DFT results

With r²SCAN+rVV10, we obtain for 1,3-dimethylimidazol-2-ylidene adsorbed on W(110), with half a layer of O in threefold hollows (2×1) (non-dissociative adsorption, θ = 0.88 nm⁻²) a shortest adsorbate–surface C–W distance of 2.29 Å, a largest change in C-H bond length on adsorption of 0.020 Å and a largest change in C-N bond length on adsorption of 0.015 Å.